MACE-MPA-0 (machine-learned potential) run on MnSb2 (I4/mcm) finished: formation energy from the elements = 0.06 eV atom⁻¹
LDA run on PdYP (F-43m, cubic) finished: calculated electronic band gap = 0.58 eV